Simulation summary

Si on In's site next to a vacancy of P in zinc-blende InP in F-43m (charge +1, Cs symmetry, local vibrational mode: the highest of 5) was studied in r²SCAN, where its harmonic wavenumber ν̃ equals 425 cm^-1, its vibrational wavenumber in the harmonic approximation using a cell with 64 sites and a single k point equals 429 cm^-1 and its wavenumber ν̃ in the harmonic approximation (Si-30 replacing Si-28 on the defect's Si site) equals 417 cm^-1.
The H_i-V_W associate in 2H-WSe2 in P6_3/mmc (2H polytype, at the measured lattice, charge -2, Cs but nearly C2v symmetry, local vibrational mode: the highest of 3) was studied in HSE06, where its harmonic wavenumber ν̃ equals 1243 cm^-1.
The V_O-B_Si associate in hafnon (HfSiO4) (charge +1, Cs symmetry, local vibrational mode: the highest of 3) was studied in r²SCAN (remark: its lab check passed, but had no case like this), where its harmonic wavenumber ν̃ equals 1240 cm^-1, its mode wavenumber in the harmonic approximation (defect B as B-10 rather than B-11) equals 1283 cm^-1 and its harmonic LVM frequency with one ¹⁶O located 1.39 Å from the defect B replaced by ¹⁸O equals 1232 cm^-1.
Within r2SCAN+rVV10, the band of the rock of NH2 bonded to Si (mixed with the Si-N stretch of NH2 bonded to Si; motion of the slab's own bonds; the higher in wavenumber of 2 such; 5 modes per cell) at the reacting site before the step N-MoF5* + NH3 → N-MoF4(NH2)* + HF (earlier: MoF6 binds at N-H and loses F as HF; one surface proton had also moved) on β-Si3N4(0001) with 6.0 NH2 and 6.0 NH per nm² (1.5 nm² cell) (remark: such values missed their lab check in r2SCAN+rVV10) is found to have a mean harmonic wavenumber weighted by IR intensity of 869 cm^-1 and a harmonic freq. (deuterated, H → D) of 713 cm^-1.
The band of the rock of CH3 bonded to C (mixed with the rock of CH3 bonded to N; rock of CH2 bonded to C and N; the higher in wavenumber of 2 such; one mode per cell) at the reacting site after the step O-H* + (O)2Hf(NEtMe)2* → (O)3Hf(NEtMe)* + HNEtMe (earlier: Hf(NEtMe)4 binds at O-H and loses NEtMe as HNEtMe, then the grafted group loses NEtMe as HNEtMe to another O-H) on a-SiO2 surface at a coverage of 4.1 OH/nm² (lateral cell size 1.5 nm²) was studied in PBEsol (remark: such values missed their lab check in r2SCAN+rVV10; one small patch, and a learned potential made the glass; the product may have lower forms), where its band position (harmonic approximation) equals 1189 cm^-1.
The N_i-Fe_Ga associate in wurtzite GaN in P6_3mc (charge 0, Cs symmetry, local vibrational mode: the highest of 4, mainly a stretch of N-N) was studied in PBEsol at r2SCAN's lattice, where its harmonic wavenumber ν̃ equals 1280 cm^-1.
A gain peak (mostly the symmetric C-H stretch of CH3 bonded to N; the lower in wavenumber of 2 such) in the infrared difference spectrum (after less before, reacting groups only, field normal to the surface, 20 cm-1 line width) of the step Hf(NMe2)4 → Hf(NMe2)3* + NMe2* on Ru(0001) surface with a (2×2) overlayer of O in hcp hollows at 0.25 ML coverage (lateral cell size 1.0 nm²) was studied in r2SCAN+rVV10 (remark: such values missed their lab check in r2SCAN+rVV10; the product may have lower forms), where its band position (harmonic approximation) equals 2927 cm^-1.
Within r2SCAN+rVV10, the band of the antisymmetric Hf-O stretch of O bonded to three Hf and Mo (one mode per cell) at the reacting site after the step MoCl5 → MoCl4* + Cl* on clean (-111) facet of m-HfO2 (lateral cell size 1.3 nm²) (remark: such values missed their lab check in r2SCAN+rVV10; the product may have lower forms; less sure, as it couples to atoms that were held) is found to have a band position (harmonic approximation) of 589 cm^-1.
Within HSE06 at r2SCAN's lattice, the H_i-Hf_Al associate in theta-Al2O3 (charge 0, Cs symmetry, local vibrational mode: the 3rd highest of 3) is found to have a vibrational wavenumber in the harmonic approximation using a cell with 100 sites and a single k point of 1344 cm^-1.
Within rev-vdW-DF2, the band of the bend of SiH bonded to two Ge and Si (the lower in wavenumber of 2 such; one mode per cell) at the reacting site after the step BH3(g) → BH2* + H* (at the two atoms of one dimer (bare Si and bare Si)) on clean Si0.5Ge0.5(001)-2×1 (2.5 nm² cell) (remark: the product may have lower forms) is found to have a band position (harmonic approximation) of 526 cm^-1.
The F_i-Si_Ge associate in diamond-cubic Ge (at the measured lattice, charge -1, C3v symmetry, local vibrational mode: the highest of 2, mainly a stretch of Si-F) was studied in PBEsol (remark: the cell may be too small; may depend on the cell's size and k-points), where its harmonic wavenumber ν̃ equals 430 cm^-1.
Within r²SCAN, Si on Ga's site next to a vacancy of As in zinc-blende GaAs in F-43m (charge 0, Cs symmetry, local vibrational mode: the 3rd highest of 3) (remark: may lie within the host's longitudinal optical band) is found to have a harmonic wavenumber ν̃ of 290 cm^-1 and a vibrational wavenumber in the harmonic approximation using a cell with 64 sites and a single k point of 295 cm^-1.